1. bare bixbyite In2O3(111), reacted HCOOH (split into CHO2 (on In) and H (on O)), coverage 0.56 per nm²: r2SCAN on r2SCAN+rVV10 geometries (remark: other products may be lower) shift of the vacuum level by the adsorbate (relative to the adsorbate-free surface) -0.24 eV
2. hydroxylated wurtzite ZnO(0001), with 5.6 bridging OH per nm², adsorbed product of the step O-H* + SiH(NMe2)3 → O-SiH(NMe2)2* + HNMe2, coverage 0.92 per nm²: r2SCAN on r2SCAN+rVV10 geometries (remark: the slab has an unscreened polarization field; the product may have lower forms) shift of the vacuum level by the adsorbate (relative to the adsorbate-free surface) 0.39 eV
3. (2×1)-reconstructed Si(100) surface with one Si–OH and one Si–H per dimer, all Si–OH on the same side of the row, intact adsorbed Ti(OMe)4, θ = 0.85 nm⁻²: r2SCAN on r2SCAN+rVV10 geometries (remark: the surface is metastable, as it has a lower form; at best metastable, as a reacted form is lower) shift of the vacuum level by the adsorbate (relative to the adsorbate-free surface) -0.28 eV
4. amorphous HfO2 surface at a coverage of 6.7 OH per nm², intact adsorbed Ta(NMe2)5, θ = 0.84 nm⁻²: r2SCAN on r2SCAN+rVV10 geometries (remark: one small patch, and a learned potential made the glass; a bond of the surface opens) shift of the vacuum level by the adsorbate (relative to the adsorbate-free surface) -0.45 eV
5. hydroxylated m-ZrO2(001) slab with 7.5 bridge-bonded OH per nm² of surface, adsorbed product of the step O-H* + O-Hf(NEtMe)3* → (O)2Hf(NEtMe)2* + HNEtMe (earlier: Hf(NEtMe)4 binds at O-H and loses NEtMe as HNEtMe), θ = 0.93 nm⁻²: r2SCAN on r2SCAN+rVV10 geometries (remark: the product may have lower forms) shift of the vacuum level by the adsorbate (relative to the adsorbate-free surface) -0.51 eV